{"formula": "ordered Al₀.₅In₀.₅OCl", "sg": "Pmm2, No. 25", "xc": "SevenNet-0+D3(BJ) (machine-learned potential)", "remark": "doubtful: the cell and its end members may not have kept one structure", "ΔE_mix vs. Pmmn InOCl and Pmmn AlOCl [meV atom⁻¹]": 85.48}